Crystal	System	Theory	Remark	Result
adsorbate-free Ru(0001)	C atom (in C13H17HfO; bonded to 3 H and O) of reacted Hf(MeCp)2Me(OMe) (split into C13H17HfO (on Ru) and CH3 (on Ru)), coverage = 0.63/nm2	r2SCAN ΔSCF on r2SCAN+rVV10 geometries	its lab check passed, but had no case like this; other products may be lower	C 1s core-electron binding energy (CEBE) from E_F on a scale anchored to one measured line 286.21 eV
hydroxylated α-cristobalite SiO2(101) (single silanols, 4.9 OH/nm²)	C atom (in C3H9Al; bonded to 3 H and Al; C-Al 2.03 Å) of the adsorbed product of the step O-SiMe3* + Al2Me6 → O-Al2Me5* + SiMe4 (earlier: SiMe3(NMe2) binds at O-H and loses NMe2 as HNMe2), coverage = 0.61/nm2	PBEsol ΔSCF on r2SCAN+rVV10 geometries	its lab check passed, but had no case like this; the product may have lower forms	C 1s binding energy (referenced to the vacuum level of the adsorbate-free surface, calibrated to one measured line) 289.72 eV
non-crystalline Al2O3 carrying 7.2 OH per nm² of surface	C atom (bonded to 3 H and Ga; one of 3 alike) of intact adsorbed GaMe3, coverage = 0.90/nm2	HSE06 ΔSCF on r2SCAN+rVV10 geometries	its lab check passed, but had no case like this; one small patch, and a learned potential made the glass; the surface is metastable, as it has a lower form; a bond of the surface opens	C 1s binding energy (referenced to the vacuum level of the adsorbate-free surface, calibrated to one measured line) 288.18 eV
hydroxylated monoclinic HfO2(-111) surface (2.3 terminal OH/nm², 2.3 bridging OH/nm²)	C atom (in C11H13Hf; bonded to 3 H and Hf) of the adsorbed product of the step O-H* + HfCp2Me2 → O-Hf(C5H5)2Me* + CH4, coverage = 0.76/nm2	PBEsol ΔSCF on r2SCAN+rVV10 geometries	its lab check passed, but had no case like this; the product may have lower forms	C 1s binding energy (referenced to the vacuum level of the adsorbate-free surface, calibrated to one measured line) 288.19 eV
adsorbate-free W(110)	C atom (in C8H13Pt; bonded to H and 2 C, and to 2 W of the surface; one of 2 alike) of reacted Pt(MeCp)Me3 (split into C8H13Pt (on W) and CH3 (on W)), coverage = 0.88/nm2	RPBE ΔSCF on r2SCAN+rVV10 geometries	its lab check passed, but had no case like this; other products may be lower	C 1s core-electron binding energy (CEBE) from E_F on a scale anchored to one measured line 284.35 eV
adsorbate-free Mo(110)	C atom (bonded to 2 H and 2 C; one of 2 alike) of intact adsorbed BuSH, coverage = 0.89/nm2	RPBE ΔSCF on r2SCAN+rVV10 geometries	its lab check passed, but had no case like this; at best metastable, as a reacted form is lower; the hole is probably overscreened in this small cell; a charge-transfer final state, so the main line may lie higher	C 1s core-electron binding energy (CEBE) from E_F on a scale anchored to one measured line 285.20 eV
NH2- and H-passivated Si(100)-2×1 (one of each per dimer, NH2 lining one side of the row and H the other)	C atom (in C5H8O2; bonded to O and 2 C, and to Si of the surface) of reacted acetylacetone (enol) (inserted into a surface Si-Si bond), coverage = 0.85/nm2	PBEsol ΔSCF on r2SCAN+rVV10 geometries	other products may be lower	C 1s binding energy (referenced to the vacuum level of the adsorbate-free surface, calibrated to one measured line) 290.31 eV
β-Si3N4 (0001) facet functionalized with NH2 at 6.0/nm² and NH at 6.0/nm²	C atom (bonded to 3 H and C; one of 2 alike) of intact adsorbed AlMe2(OiPr), coverage = 0.67/nm2	r2SCAN ΔSCF on r2SCAN+rVV10 geometries	its lab check passed, but had no case like this	C 1s binding energy (referenced to the vacuum level of the adsorbate-free surface, calibrated to one measured line) 288.47 eV